otherwise H-terminated Si0.5Ge0.5(001)-(2×1), reaction Si2H6(g) → SiH3* + SiH3* (dissociative adsorption) at the two atoms of one dimer (bare Si and bare Si), 2.46 nm² cell by transition-state theory on rev-vdW-DF2//r2SCAN+rVV10 (remark: r2SCAN+rVV10 missed its lab check on barriers; one random arrangement of the alloy) => log10 k (s⁻¹) for barrier crossing from the adsorbed state, 800 °C 9.9, log10 k (s⁻¹) for barrier crossing from the adsorbed state, 1000 °C 10.3
gaseous GaH2(NiPr2), name: (diisopropylamido)dihydridogallium by B2GP-PLYP-D3(BJ)//ωB97X-D3(BJ) (remark: not checked against measurements) => adiabatic IP 7.43 eV
InGaZnO4 in the amorphous phase, Ga atom (bonded to 5 O at 1.86 to 2.12 Å), defect-free, quenched sample 8 by DFT (r2SCAN) (remark: such values missed their lab check; a learned potential made the glass) => ⁷¹Ga NMR quadrupolar coupling parameter C_Q -18.8 MHz, ηQ 0.50
OH-terminated amorphous Al2O3 (7.2 OH nm⁻²), reaction O-H* + MoCl5 → O-MoCl4* + HCl at a full inhibitor layer of 1,2,4-triazole (bound by triazole + OH* → C2H2N3* + H2O; 2.7 per nm²), 1.11 nm² cell by r2SCAN+rVV10 (remark: one patch of a glass that a learned potential made; the slab has a lower form) => interatomic distance between the reacting hydrogen and chlorine atoms at the transition state 1.49 angstrom, interatomic distance between the reacting molybdenum and oxygen atoms at the transition state 1.89 angstrom, interatomic distance between the reacting oxygen and hydrogen atoms at the transition state 1.29 angstrom, interatomic distance between the reacting molybdenum and chlorine atoms at the transition state 2.69 angstrom
single interstitial Ir atom in a-SiO2, mean over cells' lowest sites by r2SCAN+rVV10 on r2SCAN geometries (remark: not checked against measurements; a learned potential made the glass) => (+/2+) level relative to the valence band maximum 1.17 eV, (0/+) level relative to the valence band maximum 2.43 eV, acceptor ionization energy (-/0) 4.27 eV
interstitial H near the interface of SiO2 on Si0.75Ge0.25(001) strained to Si, 2.0 Å into the amorphous SiO2 from interface 2, bonded to 1 O at charge +1, bonded to 1 H at charge -1 by DFT (r2SCAN) (remark: one site in one model; the defect moves or rebonds away from this site; its depth differs with its charge; the same calculation in HSE06 missed its lab check) => energy of the +1/-1 transition level relative to the valence-band edge of Si0.75Ge0.25 0.31 eV
polar α-In2Se3-type monolayer In2S3 covered with a monolayer of HfSe2, 1×1 on 1×1 cells, the polar layer strained to fit, the polar layer's dipole towards HfSe2, which lies on its fourfold side by r2SCAN+rVV10 (remark: not checked against measurements) => layer-layer binding energy 16.59 meV/Å², interlayer distance between facing atomic planes 3.070 angstrom, areal density of electrons transferred from the polar layer to HfSe2 -0.38 ×10¹² cm⁻²
Hf0.5Zr0.5O2 (polar orthorhombic Pca2₁) doped with Ga on 6.25% of the cation sublattice and charge-balanced by vacancies on 1.56% of O sites, (111) film at +2% biaxial strain, one quasi-random Hf15Zr15Ga2O63 cell, uniform polarization reversal with oxygen crossing the cation planes, through Pbcm by DFT-PBEsol (remark: the same calculation in r2SCAN+rVV10 missed its lab check; real films switch at far lower fields) => homogeneous-switching coercive field from the path's steepest slope, forward 16.1 MV/cm, intrinsic coercive field from the maximum slope of the switching path, backward 16.0 MV/cm
elemental tantalum (space group Im-3m), in hydrostatic tension by DFT (r2SCAN) (remark: past the first instability in r2SCAN) => stress under hydrostatic tension at 8% mean linear strain 30.5 GPa, stress under hydrostatic tension at 10% mean linear strain 34.0 GPa, stress under hydrostatic tension at 12% mean linear strain 36.3 GPa, stress under hydrostatic tension at 14% mean linear strain 37.7 GPa, stress under hydrostatic tension at 16% mean linear strain 38.4 GPa, stress under hydrostatic tension at 18% mean linear strain 38.4 GPa
the reaction SiH2F* → SiH2* + F* on Ni/Si-terminated NiSi(111) by rev-vdW-DF2 (remark: this method missed its lab check) => activation barrier relative to the adsorbed reactant 0.56 eV
amorphous multicomponent oxide with In, Ga and Zn cations in a mole ratio of 2:1:3, O atom (bonded to 3 In and 1 Zn at 2.09 to 2.39 Å), defect-free, quenched sample 2 by LAK on r2SCAN geometries (remark: such values missed their lab check; a learned potential made the glass) => ¹⁷O NMR quadrupolar coupling parameter C_Q -3.30 MHz
the gas-phase ligand exchange SiCl(CH3)3 + Si2H6 → SiH(CH3)3 + SiH3SiH2Cl by transition-state theory with Eckart tunneling on r2SCAN-D4//ωB97X-D3(BJ) (remark: not checked against measurements) => log10 k at 100 °C (high-pressure limit, k in cm³ molecule⁻¹ s⁻¹) -39.5, log10 k at 200 °C (high-pressure limit, k in cm³ molecule⁻¹ s⁻¹) -34.2, log10 k at 300 °C (high-pressure limit, k in cm³ molecule⁻¹ s⁻¹) -30.7, log10 k at 400 °C (high-pressure limit, k in cm³ molecule⁻¹ s⁻¹) -28.2